Calculated properties

* hexagonal Zr$_{3}$Ti$_{3}$SiAs$_{2}$ [P-62m, #189]: r2SCAN meta-GGA density of states within about 0.2 eV of the Fermi energy 0.369 states/eV per atom
* orthorhombic Ca$_{2}$PtZn [Amm2, #38]: GGA-PBEsol bulk resistivity at room temperature 16 μΩ cm